Computed values

formula; symmetry; theory; volume [Å³/atom]
CoAl4; R-3m, #166; r²SCAN; 14.4